Computed values

RhSi₃As₂ (space group P1, triclinic), Pd dopant on a Rh site (site 2 of 2), 1 of 6 replaced
functional: r²SCAN
ΔE_sub: 1.07 eV